Computed values

ZrPdNiGe [F-43m] / HSE06 hybrid DFT / calculated bandgap 0.00 eV
Sc2InAlN4 [R3m] / DFT (PBEsol) / total (electronic + ionic) dielectric constant 38.0